DFT results

amorphous SiO2 with 4.1 OH per nm², reaction [C2H2N3]* + Ru(tmm)(CO)3 → [C2H2N3]Ru(tmm)(CO)2* + CO (Ru(tmm)(CO)3 = tricarbonyl(trimethylenemethane)ruthenium) at a full inhibitor layer of 1,2,4-triazole (bound by triazole + OH* → C2H2N3* + H2O; 3.4 per nm²), less one molecule per cell,, 1.45 nm² cell, gas at 10 Pa / transition-state theory on r2SCAN+rVV10 (remark: not checked against measurements; from a constrained structure, not a true saddle; one patch of a glass that a learned potential made; the slab has a lower form; with estimated vibrations) / Arrhenius activation energy for reaction from the adsorbed state (250 °C) 1.91 eV / log10 of the prefactor of the reaction from the adsorbed state in s⁻¹ at 250 °C 12.8 / log10[k(250 °C)/s⁻¹] for the adsorbed precursor state reacting -5.6 / log10(k$_{rev}$/s⁻¹) at 250 °C 4.4 / log10 of the reactive sticking coefficient at 250 °C -17.8
glassy InGaZnO$_{4}$, Ga atom (neighbours O at 1.81, 1.84 and 1.88 Å; H at 1.59 Å; nearest metal Ga at 2.81 Å; 1.59 Å from the defect) at interstitial H (charge -1; as H on metal; nearest metals Ga at 1.6 Å, Ga at 2.1 Å, Zn at 3.3 Å, In at 3.3 Å and Ga at 3.3 Å) / LAK ΔSCF on r2SCAN geometries (remark: not checked against measurements; a learned potential made the glass; usually not the lowest form at this charge; without the cell's charged background, about 0.2 eV higher per unit of positive charge) / gallium 2p core-level binding energy minus its mean value in the film without defects -0.42 eV
reaction AlCpCl2* → AlCl2* + (Cp)* on Al-terminated Al3Ta(110) / rev-vdW-DF2 (remark: this method missed its lab check; the saddle has no imaginary mode on a rigid slab) / activation energy from the adsorbed reactant 0.62 eV / TS energy vs. gas-phase reactant -1.84 eV
dissociation of adsorbed CH$_{2}$NH$_{2}$ into adsorbed CH$_{2}$NH and H on Ni(111) / optB88-vdW//rev-vdW-DF2 (remark: the same calculation in rev-vdW-DF2 missed its lab check) / activation energy from the adsorbed reactant 1.26 eV
cubic GaP, $\mathrm{Sn_{P}}$ defect, N$_{defect}$ = 1e20 cm^-3, charge state -1, free-carrier scattering omitted / r2SCAN + T-matrix and Boltzmann transport (remark: this method missed its lab check on dopants that give free carriers; the defect's scattering is probably a little low) / avg. phonon-defect relaxation rate 1/τ$_{def}$ (f = 0.5 THz) 0.019 ns⁻¹ / avg. phonon-defect relaxation rate 1/τ$_{def}$ (f = 1 THz) 0.41 ns⁻¹ / avg. phonon-defect relaxation rate 1/τ$_{def}$ (f = 1.5 THz) 4.3 ns⁻¹ / avg. phonon-defect relaxation rate 1/τ$_{def}$ (f = 2 THz) 79 ns⁻¹ / avg. phonon-defect relaxation rate 1/τ$_{def}$ (f = 3 THz) 77 ns⁻¹
In-Ga-Zn oxide (amorphous, 4:2:3 metal atomic ratio), O atom (bonded to 3 In and 1 Zn; 3.09 Å from the defect) at an O vacancy (charge +2; the missing O was bonded to 2 In and 2 Ga; nearest metals Ga at 2.3 Å, In at 2.3 Å, Ga at 2.6 Å, In at 2.6 Å and In at 3.4 Å) / r2SCAN (remark: not checked against measurements; a learned potential made the glass; without the cell's charged background, about 0.2 eV higher per unit of positive charge; with the core hole its sign may differ) / initial-state O 1s core-level binding energy shift relative to the O average in the defect-free film 0.01 eV / initial-state O 1s core-level binding energy shift relative to the same atom in the defect-free structure 0.22 eV
alpha-Al$_{2}$O$_{3}$ in No. 167, $\mathrm{Ru_{i}}$ defect, total magnetic moment 2 μB for q = 0 and 1 μB for q = -1 / DD-r2SCAN (remark: the spin is unsure; one charge is never the lowest (negative U)) / mass-weighted structural difference ΔQ = (Σ m$_{i}$ ΔR_i²)^½ between charge states 0 and -1 11.50 amu^½ Å / maximum atomic displacement between charge states 0 and -1 0.98 Å
N$_{2}$H$_{4}$* → 2 NH$_{2}$* step on Rh(111) bearing an adlayer of 3.0 CH$_{2}$CHCH$_{2}$/nm², surface cell area 1.01 nm² / harmonic transition-state theory on optB88-vdW//rev-vdW-DF2 (remark: the same calculation in rev-vdW-DF2 missed its lab check on clean surfaces' barriers; any barrier to entering the layer is left out) / log10 of the unblocked reaction probability per gas-surface encounter at 300 °C (no blocking by the layer) 0.0
hydrogenation of the surface acac ligand to Hacac* by N$_{2}$H$_{4}$*, leaving NH$_{2}$NH*, on Ru(10-11), Hacac: acetylacetone (enol), acac: acetylacetonate / harmonic transition-state theory on optB88-vdW//rev-vdW-DF2 (remark: the same calculation in rev-vdW-DF2 missed its lab check on barriers; the barrier may be too low, as DFT didn't follow the whole path) / base-10 logarithm of the per-site forward rate constant in s⁻¹ at 200 °C and unit coverages 5.2 / base-10 logarithm of the per-site forward rate constant in s⁻¹ at 300 °C and unit coverages 6.5 / base-10 logarithm of the per-site forward rate constant in s⁻¹ at 400 °C and unit coverages 7.5 / log10 of the reverse rate constant in s⁻¹ at 300 °C, per site at unit coverages 6.5
gas-phase reaction Ru(C2H5)Cp(CO)2 + Si(OH)(NH2)3 → Ru(OSi(NH2)3)(C2H5)(CO)2 + CpH, second reactant: a molecular model of a silanol on nitride; surface modeled: silicon nitride / ωB97X-D3(BJ) (remark: another of the model's groups binds in the highest saddle, which may lie too low) / entropy of activation at 298 K with respect to the free reactants (singlet channel, 1 bar standard state) -221.7 J/(mol K) / zero-point vibrational energy contribution to the enthalpy of activation from separated reactants along the singlet path -4.0 kJ mol⁻¹
supported Sb_5 cluster on bare GaN(10-10), lowest-lying isomer found, unreacted with the support / PBEsol (remark: the same calculation in r2SCAN+rVV10 missed its lab check; a larger cell may hold a lower, longer shape) / cluster binding energy per atom vs. separated adatoms on the surface (positive = bound) 1.11 eV / single-atom removal energy, referenced to an isolated adatom on the surface 1.22 eV / binding energy per atom relative to free atoms (positive = bound) 3.53 eV / energy required to break up into separate 3- and 2-atom clusters on the surface 1.45 eV
dissociation of adsorbed SiHF into SiH* and F* on Si-terminated NbSi$_{2}$(10-12) / RPBE//rev-vdW-DF2 (remark: the surface itself rearranges) / activation energy from the adsorbed reactant 0.72 eV
the aqueous cleavage of the Si-Si bond of SiH2(SiH3)-SiH3 (a cluster model of silicon) by HF2⁻ with NH4⁺, 3 further explicit waters, etchant at 1 mol/L, its parts already together, associative path / ωB97M-V/SMD//B3LYP-D4 (remark: this method missed its lab check) / gas-phase electronic contribution to ΔG‡ at 25 °C 67.0 kJ mol⁻¹ / continuum solvation component of the Gibbs free energy barrier at 25 °C -15.2 kJ mol⁻¹ / zero-point correction to the Gibbs free energy barrier at 25 °C 3.4 kJ mol⁻¹ / thermal enthalpy contribution to ΔG‡ at 25 °C 4.0 kJ mol⁻¹ / entropic component of the activation free energy (−TΔS, 25 °C) 42.2 kJ mol⁻¹
ZrNCl (β form, freestanding monolayer) with N in place of one Cl atom / r2SCAN+rVV10 + SOC (remark: one charge is never the lowest in HSE06 (negative U); such values missed their lab check) / charge-state transition level (0/1-) referenced to the VBM 1.75 eV / charge-state transition level (0/1-) under the CBM 0.44 eV / (0/-1) transition level referenced to vacuum -5.20 eV / charge-state transition level (1-/2-) referenced to the VBM 1.34 eV / charge-state transition level (1-/2-) under the CBM 0.86 eV / (-1/-2) transition level referenced to vacuum -5.61 eV
the gas-phase abstraction SiCl(CH3)3 + H → Si(CH3)3 + HCl / transition-state theory with Eckart tunneling on ωB97M-V//ωB97X-D3(BJ) / base-10 logarithm of the high-pressure-limit probability of reaction per collision at 100 °C -14.2 / base-10 logarithm of the high-pressure-limit probability of reaction per collision at 200 °C -11.7 / base-10 logarithm of the high-pressure-limit probability of reaction per collision at 300 °C -10.0 / base-10 logarithm of the high-pressure-limit probability of reaction per collision at 400 °C -8.8
Si(100)-(2×1), with one H on each dimer atom, etch step (*Si)SiBr3 → *SiBr + SiBr2(g) (SiBr2 leaving; once the site has reacted with 2 HBr), 1.18 nm² cell / HSE06-D3(BJ)//r2SCAN+rVV10 with a CCSD(T) cluster correction (remark: r2SCAN+rVV10 missed its lab check on barriers; may include the relief of strain in an etched pit; the saddle may be that of another motion) / backward barrier from the surface-bound products 0.15 eV
ferroelectric orthorhombic ZrO$_{2}$, $\mathrm{Ni_{Zr}}$ defect / HSE06 (remark: a further charge may be stable; this method missed its lab check) / highest thermodynamically stable charge state 2 e
Ce-alloyed polar Pca2₁ Hf$_{0.5}$Zr$_{0.5}$O$_{2}$ with Ce on 6.25% of cation sites, epitaxial constraint: polar phase (111), biaxial strain -2%, orientation of lowest energy for this phase, 1 SQS, Hf$_{15}$Zr$_{15}$Ce$_{2}$O$_{64}$ / r2SCAN+rVV10 / effective number of nearest neighbors of O 3.4 / mean O bond length 2.132 Å
BSG (Si$_{30}$B$_{8}$O$_{72}$, B:Si = 4:15), reaction B-O + HF → B-F + H-O of one molecule with one B-O bond, product structure for a typical bond of length 1.36 Å, where the B under attack has 3 O neighbors and the departing O has 1 B and 1 Si, at 143° to the bond / r2SCAN+rVV10 (remark: the glass is a bond-switching model) / r(B_attacked–O_leaving) 2.18 Å / distance from the molecule-derived F to the attacked B site 1.36 Å / distance d(F–H) between the molecule's F and the H being transferred 2.56 Å / O(leaving)–H(transferred) distance 0.97 Å
gas-phase reaction In(vinyl)Cl2 → InCl2 + vinyl / a collision-limit estimate on r2SCAN-D4//PBE0-D3(BJ) (remark: not checked against measurements) / log10 of the upper limit to the high-pressure-limit rate constant (s⁻¹) at 200 °C -10.1 / log10 of the upper limit to the high-pressure-limit rate constant (s⁻¹) at 300 °C -5.0 / log10 of the upper limit to the high-pressure-limit rate constant (s⁻¹) at 400 °C -1.4
SiHCl$_{2}$ on Si-terminated C54 TiSi$_{2}$(111) with 8.8 preadsorbed Si atoms per nm², surface cell area 1.36 nm² / rev-vdW-DF2 (remark: this method missed its lab check on clean surfaces) / energy of formation from HCl(g), SiH$_{4}$(g) and H$_{2}$(g) -2.29 eV / adsorption energy penalty vs. the clean surface (positive = weaker binding) 0.01 eV
Ru(0001) (clean) vs. a-HfO$_{2}$ (6.7 OH nm⁻²), initial uptake of (cyclopentadienyl)tris(dimethylamido)hafnium after the inhibitor 3-hexyne (100 Pa; a full layer wherever it stays), P$_{prec}$ = 10 Pa / transition-state theory on optB88-vdW//r2SCAN+rVV10 (no better than guessing on published processes) (remark: r2SCAN+rVV10 missed its lab check on sticking probabilities; first steps on ideal surfaces, not a film's selectivity; one patch of a glass that a learned potential made; this approach missed its lab check on selectivity; uptake on Ru(0001) is rough) / log10 of the uptake rate ratio of Ru(0001) to HfO$_{2}$ at 150 °C -21.7 / log10 of the uptake rate ratio of Ru(0001) to HfO$_{2}$ at 250 °C -19.6 / log10 of the uptake rate ratio of Ru(0001) to HfO$_{2}$ at 350 °C -18.2
MoSi2 in I4/mmm, stacking fault on (110), with a shift of 1/4[1-11], under 2% tensile biaxial strain in the plane / LDA on r2SCAN geometries (remark: the same calculation in r2SCAN missed its lab check) / planar fault energy 186 mJ/m²
gaseous AlH3(py)⁺, doublet, cation of: trihydrido(pyridine)aluminium / ωB97X-D3(BJ) / min. Al-H distance (centre to ligand) 1.556 Å / maximum Al–H distance (central atom to ligand) 1.677 Å / Al–N interatomic distance 1.916 Å / smallest H–Al–H valence angle 54 degrees / maximum H-Al-H angle 130 degrees / θ$_{min}$(H–Al–N) 107 degrees